With SCAN+rVV10, we obtain for monoclinic Ba₂Sr₂PbGeS₈ in #6 (remark: doubtful: it includes the strain energy of another functional's geometry) a mixing energy relative to BaSrGeS₄ and BaSrPbS₄ in the P21/m structure of 9.128 meV per atom.